Simulation summary

At the LDA level, trigonal IrCu₃Al₆ (#156) (remark: doubtful: it includes the strain energy of another functional's geometry) shows a formation enthalpy of -0.40 eV/atom. At the r2SCAN-L level, a free-standing 2D crystal of monoclinic PtTa₂S₂Se₄ (#12) (1-layer) (remark: doubtful: it includes the strain energy of another functional's geometry) shows a formation enthalpy of -0.80 eV/atom. According to r2SCAN+SOC, Zr2PdGa (P4/mmm) has a formation enthalpy of -0.61 eV/atom. According to PBEsol, Cu4In4SeS7 (Imm2) has a formation enthalpy of -0.49 eV/atom. At the HSE06 level, tetragonal YScAuAg (#99) (remark: doubtful: it includes the strain energy of another functional's geometry) shows a formation enthalpy of -0.60 eV/atom. According to r²SCAN, monoclinic Ti₄Ni₂Al₅ (#10) has a formation enthalpy of -0.44 eV/atom. According to r2SCAN+rVV10, monoclinic Pb₄SnS₃Se₂ (#8) (remark: doubtful: it includes the strain energy of another functional's geometry) has a formation enthalpy of -0.67 eV/atom. At the r²SCAN level, trigonal RuCo₂Ag (#156) shows a formation enthalpy of 0.32 eV/atom.